compound	case	method	remark	ionisation energy (from the bulk band edge, polarization's positive face) [eV]	ionisation energy (from the bulk band edge, polarization's negative face) [eV]
substrate-free HfO2 film with a thickness of 4 cation layers, cut parallel to the (001) plane of the polar Pca21 crystal	c-axis polarization, 1×2 surface periodicity, positive face gaining and negative face losing 1 O²⁻ per 52 Å²	HSE06 on r2SCAN+rVV10 geometries	this method missed its lab check; it may have no barrier to the lower form; only metastable; the k-mesh can miss a band edge	8.02	8.92